Simulation summary

amorphous InGaZnO4, Ga atom (bonded to 5 O; to 6 O without the defect; 2.25 Å from the defect) at an O vacancy holding one H (charge +1; as H on metal; the missing O was bonded to 2 In, 1 Ga and 1 Zn; nearest metals In at 2.0 Å, Zn at 2.1 Å, Ga at 2.2 Å, In at 2.8 Å and Zn at 3.2 Å) by LAK on r2SCAN geometries (remark: such values missed their lab check; a learned potential made the glass) -> C_Q(⁷¹Ga) 19.6 MHz